Compound; Case; Functional; Remark; Magnetic moment of the Mn solute [μ_B]
Mn-doped Σ17(530)[001] symmetric tilt grain boundary in bcc Mo; taking the place of molybdenum atoms, 3.46 solute atoms per square nanometre; r2SCAN; the functionals differ on the solute's moment; 2.81
Mn solute at the Σ9 (114)[1-10] STGB in fcc Rh; taking the place of rhodium atoms, 3.26 solute atoms per square nanometre; PBEsol; -; 3.60